1. a Si dangling bond (backed by three Si) with added Cl near the interface of Al2O3 on Si(001), 0.6 Å into the Si from interface 2, the lower (001) face of Si against Al2O3: r2SCAN meta-GGA (remark: one site in one model; the site was built around H, so may be tight; a lower structure may be missing; not checked against measurements) passivation reaction energy (negative if exothermic) exchanging atoms with Cl2 molecules (Fermi level at mid-gap of Si) -2.91 eV, passivation reaction energy (negative if exothermic) from HCl, releasing 1/2 H2 (Fermi level at mid-gap of Si) -1.94 eV
2. O vacancy with added Cl near the Al2SiO5/GaN(0001) interface, Al2SiO5/GaN interface #1 (Ga-polar, (0001)), 0.8 Å on the amorphous Al2SiO5 side: HISS (remark: one site in one model; a lower structure may be missing; not checked against measurements) passivation reaction energy (negative if exothermic) exchanging atoms with Cl2 molecules (Fermi level at mid-gap of GaN) -1.59 eV, passivation reaction energy (negative if exothermic) from HCl, releasing 1/2 H2 (Fermi level at mid-gap of GaN) -0.57 eV
3. O vacancy with added Cl near the amorphous HfO2/amorphous InGaZnO4 interface, d_int = 0.0 Å (in a-HfO2, from interface #1): r2SCAN meta-GGA (remark: one site in one model; includes a wider rearrangement of the stack; a lower structure may be missing; not checked against measurements) passivation reaction energy (negative if exothermic) exchanging atoms with Cl2 molecules (Fermi level at mid-gap of amorphous InGaZnO4) -1.38 eV, passivation reaction energy (negative if exothermic) from HCl, releasing 1/2 H2 (Fermi level at mid-gap of amorphous InGaZnO4) -0.42 eV
4. Ge dangling bond (backed by three Si) with added Cl near the interface of SiO2 on relaxed Si0.75Ge0.25(001), 0.6 Å from interface 2 on the Si0.75Ge0.25 side: r2SCAN meta-GGA (remark: one site in one model; the site was built around H, so may be tight; a lower structure may be missing; not checked against measurements) passivation reaction energy (negative if exothermic) exchanging atoms with Cl2 molecules (Fermi level at mid-gap of Si0.75Ge0.25) -1.69 eV, passivation reaction energy (negative if exothermic) from HCl, releasing 1/2 H2 (Fermi level at mid-gap of Si0.75Ge0.25) -0.72 eV
5. Ga dangling bond with As, As, O back bonds plus an extra Cl, near the interface of Al2O3 and cation-terminated In0.5Ga0.5As(001), site in In0.5Ga0.5As, distance to interface 2 = 0.3 Å, lower (001) face terminated by cations, next to Al2O3: r2SCAN meta-GGA (remark: one site in one model; the site was built around H, so may be tight; a lower structure may be missing; the passivant also bonds to other atoms; not checked against measurements) passivation reaction energy (negative if exothermic) exchanging atoms with Cl2 molecules (Fermi level at mid-gap of In0.5Ga0.5As) -1.99 eV, passivation reaction energy (negative if exothermic) from HCl, releasing 1/2 H2 (Fermi level at mid-gap of In0.5Ga0.5As) -1.02 eV
6. interfacial As dangling bond backed by three Ga, with Cl added, in HfO2/GaAs(110), interface 2: lower (110) face of GaAs abutting HfO2, 1.1 Å into GaAs: HISS (remark: one site in one model; the site was built around H, so may be tight; a lower structure may be missing; the passivant doesn't stay bonded at the defect; the defect moves or rebonds away from this site; its depth differs with its charge; not checked against measurements) passivation reaction energy (negative if exothermic) exchanging atoms with Cl2 molecules (Fermi level at mid-gap of GaAs) -1.73 eV, passivation reaction energy (negative if exothermic) from HCl, releasing 1/2 H2 (Fermi level at mid-gap of GaAs) -0.71 eV
7. O vacancy with added Cl near the amorphous ZrO2/amorphous Al2O3 interface, d_int = 0.1 Å (in a-Al2O3, from interface #1): HSE06 hybrid DFT (remark: one site in one model; includes a wider rearrangement of the stack; a lower structure may be missing; not checked against measurements) passivation reaction energy (negative if exothermic) exchanging atoms with Cl2 molecules (Fermi level at mid-gap of amorphous ZrO2) -0.70 eV, passivation reaction energy (negative if exothermic) from HCl, releasing 1/2 H2 (Fermi level at mid-gap of amorphous ZrO2) 0.28 eV
8. selenium vacancy with an added chlorine atom near the interface of amorphous HfO2 on monolayer WSe2, 1.6 Å inside the WSe2 monolayer, measured from interface 1: HSE06+D3(BJ) (remark: one site in one model; not checked against measurements) passivation reaction energy (negative if exothermic) exchanging atoms with Cl2 molecules (Fermi level at mid-gap of monolayer WSe2) -2.59 eV, passivation reaction energy (negative if exothermic) from HCl, releasing 1/2 H2 (Fermi level at mid-gap of monolayer WSe2) -1.61 eV